First-principles data

Q: What does r2SCAN+U give for sarcopside-type nickel phosphate (space group P2$_1$/c)?
A: The formation energy is -2.00 eV per atom.

Q: What does r2SCAN meta-GGA give for paraelectric barium aluminate (10-10) (top layer Ba$_2$O$_2$, then Al$_2$O, from the bulk band edges)?
A: The conduction band minimum below the vacuum level is 0.56 eV.